r²SCAN+rVV10 run on Br₆K₂Np (space group P3̄1m, No. 162) finished: field gradient Vzz (K) = 0.74 ×10²¹ V/m², field gradient's asymmetry (K) = 0.00, quadrupole coupling size (K) = 1.08 MHz, highest NQR line (K) = 0.540 MHz, field gradient Vzz (Br) = 10.8 ×10²¹ V/m², field gradient's asymmetry (Br) = 0.10
DFT (r2SCAN) run on GaSnSr (space group P6̄m2, No. 187) finished: electrons per atom (filled shells, Sn 5p) = 3.2, band centre from the Fermi level (filled shells, Sn 5p) = -3.00 eV